First-principles data

Task: estimate the r2SCAN result for a Co interstitial in ordered Ga0.25Al0.75P (P-43m) (an ordered alloy).
Answer: nearest-neighbour distance d_NN of Co (neighbour: Al), charge +1 2.47 angstrom and nearest-neighbour distance d_NN of Co (neighbour: P), charge 0 2.37 angstrom

Task: estimate the r²SCAN+rVV10 result for a shorted capacitor of wurtzite AlN (0001) between RuAl(110) electrodes (8 cation planes thick, CsCl-type RuAl strained to fit the film, abrupt single-domain model, polarized from bottom to top, with one N moved from the film's outermost layer into the electrode at the bottom interface, one per 83 Å², neutral cell, planes counted from the interface that the polarization points away from) (remark: not checked against measurements; the electrode is strained by up to 6.2%).
Answer: mean Bader charge per cation in cation plane 7 2.39 e and mean Bader charge per cation in cation plane 8 2.21 e

Task: estimate the r²SCAN ΔSCF on r²SCAN+rVV10 geometries result for an O atom (in Cl3HMoO2; bonded to H, O and Mo; donating an H bond to O) of the adsorbed product of the step O-MoCl4* + H2O2 → O-MoCl3(OOH)* + HCl (earlier: MoCl5 binds at O-H and loses Cl as HCl) on α-cristobalite SiO2(101) slab with single (Q3) silanols at a coverage of 4.9 nm⁻² (coverage 0.61 per nm²) (remark: not checked against measurements; the product may have lower forms).
Answer: ΔE_IS(O 1s) relative to O bonded to H and O in gaseous H2O2 1.95 eV

Q: What does rev-vdW-DF2 give for the reaction Ir(hfac)(CO)2(g) + 3 CH3OH(g) → Ir(s) + 3/2 C2H2(g) + 7 CO(g) + 2 H2(g) + 6 HF(g) (hfac: hexafluoroacetylacetonate) (remark: this method missed its lab check, putting depositions too far uphill)?
A: The electronic reaction energy ΔE_r is 8.33 eV, the reaction free energy at 200 °C with each gas at 1 bar is -1.73 eV, the reaction free energy at 300 °C with each gas at 1 bar is -3.56 eV and the reaction free energy at 400 °C with each gas at 1 bar is -5.39 eV.

Q: What does r²SCAN molecular dynamics give for a recoiling N atom in GaN (P63mc) (wurtzite structure, bonded to 4 Ga, 192-atom cell at 0 K, kicked about 3° off [11-20], 38° from pointing at a bonded neighbour, on a line that passes 0.2 Å from the N atom 3.2 Å ahead, one trajectory after a recoil of 15.7 eV)?
A: The potential energy increase ΔU with respect to the ideal lattice after 2.29 fs is 1.10 eV, the potential energy increase ΔU with respect to the ideal lattice after 3.83 fs is 3.03 eV, the potential energy increase ΔU with respect to the ideal lattice after 5.4 fs is 5.44 eV, the potential energy increase ΔU with respect to the ideal lattice after 7.96 fs is 6.97 eV, the potential energy increase ΔU with respect to the ideal lattice after 12.02 fs is 6.08 eV and the potential energy increase ΔU with respect to the ideal lattice after 17.34 fs is 9.06 eV.

Task: estimate the r²SCAN ΔSCF on r²SCAN+rVV10 geometries result for a C atom (in C4H10AlO; bonded to 3 H and Al) of reacted AlMe2(OiPr) (split into C4H10AlClO (with Cl from the slab, with no bond to the surface) and CH3 (on Ge)) on Si0.5Ge0.5(100)-(2×1):Cl with one Cl per dimer atom (coverage 0.82 per nm²) (remark: not checked against measurements; one random arrangement of the alloy; other products may be lower).
Answer: C 1s binding energy shift relative to C bonded to 3 H and Al in gas-phase AlMe2(OiPr) -0.48 eV, initial-state part of the C 1s shift (relative to C bonded to 3 H and Al in gaseous AlMe2(OiPr)) 0.62 eV and screening contribution to the C 1s CLS vs. C bonded to 3 H and Al in gas-phase dimethylaluminum isopropoxide -1.10 eV

Task: estimate the PBEsol on r²SCAN geometries result for solute W atoms in NiSi2 (Fm-3m) (rich limits set by the pure elements or spontaneous vacancies, ignoring other compounds) (remark: the same calculation in r2SCAN missed its lab check).
Answer: Ni-rich equilibrium activation enthalpy of diffusion via V_Ni, with its most stable site as the zero of energy 7.03 eV and Q (V_Ni mechanism, equilibrium, Si-rich, from the most stable site) 4.32 eV

Q: What does LC-ωPBE give for a Si DB backed by three Si atoms near the Si(001)/HfSiO4 interface (0.5 Å into the Si from interface 2, the lower (001) face of Si against HfSiO4, total charge 0, reaction: Si• + HF → Si-F + H) (remark: one path at one site in one model; the released atom ends up bonded, not free; not checked against measurements)?
A: The energy of the initial state with respect to the neutral dangling bond plus free HF is -0.25 eV, the apparent activation energy relative to the separated neutral dangling bond and gas-phase HF is 1.42 eV and the final-state energy relative to the isolated neutral dangling bond and gas-phase HF is -0.45 eV.

Q: What does RPBE//rev-vdW-DF2 give for the reaction Ru(C2H5)Cp(CO)2* → Ru(cyclo[CCHCHCHCH])(C2H5)(CO)2* + H* on Ru(0001) precovered with 7.5 CO per nm² (1.59 nm² cell) (remark: the reactant is unbound in this method, so this means little)?
A: The activation energy from the adsorbed reactant is 0.71 eV.

Q: What does r2SCAN give for a Zn atom (bonded to 3 O; 2.43 Å from the defect) at two interstitial H from a split H2 (charge 0; as one H on metal and a hydroxyl; the metals nearest to either H are In at 1.7 Å, Zn at 2.4 Å, Zn at 2.4 Å, In at 2.8 Å and Zn at 3.4 Å) in a-InGaZnO4 at a low density of 4.75 g/cm³ (remark: such values missed their lab check; a learned potential made the glass; the structure isn't a minimum in HSE06)?
A: The ⁶⁷Zn C_Q is -50.3 MHz and the quadrupolar asymmetry is 0.84.

Q: What does PBEsol on HSE06 geometries give for Re at the Al position in corundum (Al2O3) (charge +2, spin 1, about C1 symmetry, nucleus: Al with 6 O at 1.81 to 2.05 Å, 2.9 Å from the atom with the most spin)?
A: The ²⁷Al C_Q is -3.52 MHz and the integrated spin magnetization in the atom's Voronoi volume is 0.006 electrons.

Q: What does r2SCAN give for an O atom (bonded to 2 In and 1 Ga; 2.41 Å from the defect) at an O vacancy holding one H (charge +1; as H on metal; the missing O was bonded to 3 In and 1 Zn; nearest metals In at 2.1 Å, In at 2.2 Å, Zn at 2.2 Å, In at 2.4 Å and Ga at 2.9 Å) in a-InGaZnO (In:Ga:Zn = 3:1:1) (remark: not checked against measurements; a learned potential made the glass; without the cell's charged background, about 0.2 eV higher per unit of positive charge; with the core hole its sign may differ)?
A: The O 1s binding energy shift without final-state effects, relative to the O average in the defect-free film is -0.38 eV and the initial-state O 1s core-level binding energy shift relative to the same atom in the defect-free structure is -0.09 eV.

Q: What does rev-vdW-DF2 give for a 6-layer stack of BN in Ab Bc Ab Bc Ca Bc stacking (sites lettered from the bottom, anions in capitals) (remark: not checked against measurements)?
A: The valence band edge E_v relative to the vacuum above the top surface is -5.896 eV and the CBM energy referenced to the top-surface vacuum level is -1.763 eV.

Q: What does r2SCAN give for a Ga substitutional adjacent to a Sn substitutional in c-Si (in its lowest form at each charge)?
A: The P_min (q = 0), lowest principal value of the elastic dipole tensor P_ij (P > 0 for expansion) is 3.5 eV, the second-largest principal component of the elastic dipole tensor for charge state 0 (positive if the defect expands the lattice) is 11.3 eV and the maximum eigenvalue of the elastic dipole tensor P_ij for q = 0 (positive = expansive) is 11.3 eV.

Task: estimate the optB86b-vdW on r²SCAN geometries result for Si at the Ru position in Al3Ru2 (I4/mmm) (rich limits set by the pure elements or spontaneous vacancies, ignoring other compounds) (remark: not checked against measurements; may not be converged with the cell's size).
Answer: defect formation energy of dissolved Si, Ru-rich chemical potentials, bulk Si reference 2.03 eV and defect formation energy of dissolved Si, Al-rich chemical potentials, bulk Si reference 0.36 eV

Task: estimate the ωB97M-V/SMD//B3LYP-D4 result for TS2 of H2O attack on the Si–N bond in aqueous solution, Si(NH2)2(OH)–NHSiH3 Si3N4 model cluster (2 further explicit waters, in pure water, associative path; at this point: H transfer).
Answer: Si-N Wiberg bond order (bond to the leaving group) 0.49, net atomic charge of the silicon centre from intrinsic atomic orbitals 1.77 e and IAO atomic charge on the departing N atom -1.03 e

Task: estimate the HSE06 on r²SCAN geometries result for an excess Ir atom in non-crystalline Ta3N5 (charge +1, mean over cells) (remark: not checked against measurements; a learned potential made the glass; a lower path may be missing; an electronic state is unsure).
Answer: diffusion barrier for 10 Å of travel starting at the global-minimum site 2.59 eV

Q: What does LDA give for a bilayer of α-In2Se3-type Al2Te3 (fourfold side down) on α-In2Se3-type Al2Te3 (fourfold side up) in AcBbA BaAcB stacking (sites lettered from the bottom, anions in capitals) (remark: not checked against measurements)?
A: The interlayer distance between facing atomic planes is 3.404 angstrom, the in-plane rigid-layer mode frequency is 11.6 1/cm and the rigid-layer breathing mode frequency is 21.6 1/cm.

Task: estimate the r²SCAN on HSE06 geometries result for B at the Ga position adjacent to O at the As position in cubic AsGa (charge 0, spin 1/2, about C3v symmetry, nucleus: As with 4 Ga at 2.45 to 2.46 Å, 5.85 Å from the atom with the most spin, mean of 3 alike) (remark: this charge is never the stable one; the isotropic part lacks core polarization; in a test radical the isotropic part was over 25% off the all-electron value).
Answer: isotropic part of the ⁷⁵As hyperfine interaction 74.3 MHz and axial component T of the As-75 hyperfine tensor (A∥ = a_iso + 2T) 6.81 MHz

Q: What does B3LYP-D4/C-PCM give for the first transition state in the aqueous cleavage of the Si-Si bond of SiF3-SiH2CH3 (a cluster model of carbon-doped silicon) by HF2⁻ (3 further explicit waters, etchant at 1 mol/L, associative path; at this point: Si-F forms)?
A: The Si–Si(leaving group) distance is 2.333 angstrom, the modulus of the imaginary frequency ω_i is 119 1/cm, the bond-forming Si–F distance is 2.299 angstrom and the forming bond–leaving group bond angle is 79 deg.

Q: What does r²SCAN ΔSCF on r²SCAN+rVV10 geometries give for a surface Ti atom (bonded to H and 9 Ti, and to C and Si of the adsorbate; 0.3 Å below the adsorbate-free surface's top heavy atom; one of 2 alike) beside reacted SiMe3Cl (split into C3H7Si (on Ti), 2 × H (on Ti) and Cl (on Ti)) on adsorbate-free Ti (0001) facet (coverage 0.84 per nm²) (remark: its lab check passed, but had no case like this; other products may be lower)?
A: The Ti 2p3/2 binding energy (referenced to the Fermi level, calibrated to one measured line) is 453.52 eV, the Ti 2p3/2 BE shift from the substrate signal is -0.21 eV, the Ti 2p3/2 initial-state shift vs. the substrate line is -0.22 eV and the relaxation contribution to the Ti 2p3/2 chemical shift with respect to the substrate peak is 0.01 eV.

Q: What does HSE06 give for O at the N position adjacent to a H interstitial in β-N4Si3 (on the N site with 3 Si neighbours at a mean 1.74 Å, net spin 0 μB at charge -2 and 1 μB at charge -3, in a metastable form at charge -2) (remark: it has rearranged away from the named sites; one charge is never the lowest (negative U); the pair isn't bound at some charges)?
A: The configuration coordinate displacement ΔQ for the -2/-3 transition is 2.44 amu^½ Å and the max. atomic displacement, -2/-3 is 0.24 angstrom.

Q: What does harmonic transition-state theory on r²SCAN+rVV10//rev-vdW-DF2 give for the reaction AlCpI2* → AlI2* + (Cp)* on Al-terminated Ni2Al3(10-11) (remark: the same calculation in rev-vdW-DF2 missed its lab check on barriers)?
A: The log10(k_rev/s⁻¹) at 300 °C, per site at unit coverages is 7.3 and the log10 of the reactive sticking probability at 300 °C is 0.0.

Task: estimate the r²SCAN+rVV10 result for Ge(111), with one H on each top Ge atom, after adsorbing 9.6 H per nm² (1.25 nm² cell) (remark: a rebuilt layer, which a real surface needn't reach).
Answer: mean q_Bader(Ge) before modification, lifted surface Ge bonded to 2 added H atoms 0.16 e, average Bader charge after modification on lifted surface Ge bonded to 2 added H 0.80 e, avg. d(Ge–Ge) of intact backbonds before modification (lifted surface Ge bound to 2 added H) 2.438 angstrom and mean length after the modification step of the back bonds to germanium that remain intact, at a lifted surface germanium atom bonded to 2 of the added hydrogen atoms 2.410 angstrom

Task: estimate the r²SCAN+rVV10 result for a single Fe adatom on the Hf(0001) surface (remark: this method missed its lab check on barriers; the search for paths was incomplete; the adatom is metastable, as it's lower once it enters or rearranges the surface; functionals disagree on its spin; the slab's magnetism may be an artefact).
Answer: hopping diffusion barrier E_hop along the lowest-barrier direction 0.083 eV

Task: estimate the r2SCAN result for a Ga dangling bond (backed by three N) with added SH near the interface of SiO2 on the polar faces of Al0.25Ga0.75N (0.6 Å into the Al0.25Ga0.75N from interface 1, the metal face, (0001), of Al0.25Ga0.75N against SiO2) (remark: one site in one model; the site was built around H, so may be tight; a lower structure may be missing; the passivant also bonds to other atoms; a nearby site is lower; a lower state of another sort isn't counted; its depth differs with its charge; not checked against measurements).
Answer: passivation reaction energy (negative if exothermic) exchanging atoms with orthorhombic S8 and H2 molecules (Fermi level at mid-gap of Al0.25Ga0.75N) -0.26 eV and passivation ΔE (exothermic negative) for reaction with H2S giving off 1/2 H2, Fermi level at gap center of Al0.25Ga0.75N 0.02 eV

Q: What does rev-vdW-DF2 give for CH3CHI on the (111) surface of rhodium precovered with 6.0 chlorine atoms per nm² (1.01 nm² cell) (remark: this method missed its lab check on clean surfaces)?
A: The formation energy E_f with respect to gaseous CH4, HI and H2 is 0.84 eV.

Q: What does PBE0-D3(BJ)//ωB97X-D3(BJ) give for the encounter complex in the gas-phase protolytic reaction of Ti(CH3)Cl3 with H2O2 yielding Ti(CH3)(OOH)Cl2 and HCl (singlet) (remark: not checked against measurements)?
A: The enthalpy at 298 K with respect to the infinitely separated reactants is -36.3 kJ mol⁻¹.

Task: estimate the r2SCAN result for a Zn atom (neighbours O at 1.97, 2.02, 2.04 and 2.11 Å; nearest metal In at 3.12 Å) in amorphous In-Zn oxide (In:Zn = 5:1) (defect-free, quenched sample 5) (remark: not checked against measurements; a learned potential made the glass).
Answer: Zn 1s binding energy shift without final-state effects, relative to the Zn average in the defect-free film 0.44 eV

Q: What does DD-RSH-CAM give for a Pt interstitial in ordered In0.75Al0.25As (P-43m) (an ordered alloy)?
A: The nearest-neighbour distance d_NN of Pt (neighbour: As), charge +1 is 2.40 angstrom and the nearest-neighbour distance d_NN of Pt (neighbour: Al), charge 0 is 2.49 angstrom.

Q: What does rev-vdW-DF2 give for the surface reaction CH3OH(a) → CH3(a) + OH(a) on ZrSi2(021) terminated by Si (cell with c < a < b) (remark: this method missed its lab check; a lower path, on which other bonds change too, may exist)?
A: The activation energy from the adsorbed reactant is 1.37 eV and the apparent activation energy relative to the gas-phase reactant is 0.62 eV.

Task: estimate the PBEsol ΔSCF on r²SCAN+rVV10 geometries result for a W atom (bonded to 6 F) of intact adsorbed WF6 on monoclinic HfO2 (-111) surface after fluorination (18.3 × 10¹⁴ F atoms/cm²) (coverage 0.76 per nm²) (remark: not checked against measurements; the surface is metastable, as it has a lower form; a bond of the surface opens; less sure, as electrons probably drifted into a level that the hole pulls down; less sure for a transition metal in a compound).
Answer: ΔBE(W 4f7/2) vs. gas-phase WF6 (reference W bonded to 6 F) -0.22 eV